Simulation summary

GGA-PBE gives Co1 Mo2 Ru5 [Amm2] (biaxially strained by -1% in the (010) plane) a density of states within about 0.2 eV of the Fermi level of 0.875 states/eV per atom, an energy relative to the unstrained cell of 5.238 meV/atom and a mean in-plane stress, positive in tension of -5.824 GPa.

RPBE gives Ga-I ((001) biaxial strain, ε∥ = -3.6%, ε⊥ = 0) a density of states within about 0.2 eV of the Fermi level of 0.213 states/eV per atom, an energy relative to the unstrained cell of 19.43 meV/atom and a mean in-plane stress, positive in tension of -4.679 GPa.

DFT-LDA gives Bi2 Sn3 [Pn-3m] (at 2 GPa) (remark: doubtful: the k-mesh, or the interpolation on it, may be too coarse) a density of states within about 0.2 eV of the Fermi level of 0.310 states/eV per atom.

GGA-PBE gives Ir1 Pt3 Si4 [Pm] (biaxially strained by -1.2% in the (010) plane) a density of states within about 0.2 eV of the Fermi level of 0.236 states/eV per atom, an energy relative to the unstrained cell of 3.385 meV/atom and a mean in-plane stress, positive in tension of -2.970 GPa.

GGA-PBE predicts that C1 Ge1 Si2 [R3m] (biaxially strained by +1% in the (0001) plane) has a density of states within about 0.2 eV of the Fermi level of 0.192 states/eV per atom and a mean in-plane stress, positive in tension of 1.548 GPa.

SCAN predicts that Zr3C2 [P63/mmc] has a density of states within about 0.2 eV of the Fermi level of 0.231 states/eV per atom.

GGA-PBEsol predicts that Ge4 Ni1 Pd3 [Pm] has a density of states within about 0.2 eV of the Fermi level of 0.283 states/eV per atom.

GGA-PBE predicts that Cr1 N3 Ta2 [P-62m] has a density of states within about 0.2 eV of the Fermi level of 0.283 states/eV per atom, a spin polarisation near the Fermi level of 58.21 % and a largest spin moment on one atom of 1.359 μB.

RPBE predicts that Ni3 Pt1 Si4 [Pm] has a density of states within about 0.2 eV of the Fermi level of 0.285 states/eV per atom.

GGA-PBEsol predicts that C2 Pb5 Si1 [P3m1] (biaxially strained by -1.5% in the (0001) plane) has a density of states within about 0.2 eV of the Fermi level of 0.491 states/eV per atom, an energy relative to the unstrained cell of 4.673 meV/atom and a mean in-plane stress, positive in tension of -2.142 GPa.

GGA-PBE predicts that Al1 Cu2 Sb1 [Pmn21] (in the unit cell of Ni2AlSb) has a density of states within about 0.2 eV of the Fermi level of 0.357 states/eV per atom.

PBE+D3(BJ) gives Al4Se3Te3 [P2/m] (-0.75% biaxial strain in the (001) plane) a density of states within about 0.2 eV of the Fermi level of 0.181 states/eV per atom, an energy relative to the unstrained cell of 0.830 meV/atom and a mean in-plane stress, positive in tension of -0.775 GPa.

GGA-PBEsol predicts that B20 CrSi has a density of states within about 0.2 eV of the Fermi level of 1.054 states/eV per atom.

GGA-PBE predicts that Sc2FeAl3 [R-3m] (on the lattice of Lu2FeAl3) has a density of states within about 0.2 eV of the Fermi level of 0.949 states/eV per atom, a spin polarisation near the Fermi level of -23.03 % and a largest spin moment on one atom of 2.120 μB.

WC gives O4 Ti1 V1 [Imm2] a density of states within about 0.2 eV of the Fermi level of 0.489 states/eV per atom, a spin polarisation near the Fermi level of 92.89 % and a largest spin moment on one atom of 0.945 μB.

GGA-PBE gives Re1 S4 W1 [P-6m2] a density of states within about 0.2 eV of the Fermi level of 0.625 states/eV per atom.

rev-vdW-DF2 gives Au1 Cl6 Li1 Ta1 [R3] (at 0.5 GPa) a density of states within about 0.2 eV of the Fermi level of 0.630 states/eV per atom.

GGA-PBE gives Al2 Cu1 [P-3m1] ((11-20) biaxial strain, ε∥ = +4.5%, ε⊥ = 0) a density of states within about 0.2 eV of the Fermi level of 0.264 states/eV per atom, a mean Fermi velocity of 10.37 10⁵ m/s, an energy relative to the unstrained cell of 40.19 meV/atom and a mean in-plane stress, positive in tension of 8.590 GPa.

GGA-PBE gives Pt2 Si1 [I4/mmm] a density of states within about 0.2 eV of the Fermi level of 0.262 states/eV per atom and a mean Fermi velocity of 10.14 10⁵ m/s.

DFT-LDA predicts that Ag1 F1 [Pm-3m] (biaxially strained by +2% in the (001) plane) (remark: doubtful) has a density of states within about 0.2 eV of the Fermi level of 0.147 states/eV per atom.

DFT-LDA predicts that Al1 Th2 [I4/mcm] has a density of states within about 0.2 eV of the Fermi level of 1.038 states/eV per atom.

GGA-PBE gives La1 Nb1 O6 Sr2 [P4/mmm] a density of states within about 0.2 eV of the Fermi level of 0.188 states/eV per atom.

PW91 gives C1 Mo1 N1 Zr1 [P-3m1] a density of states within about 0.2 eV of the Fermi level of 0.585 states/eV per atom.

GGA-PBEsol predicts that Sc1 Si2 V1 [Pmma] (at 2.5 GPa) has a density of states within about 0.2 eV of the Fermi level of 0.884 states/eV per atom.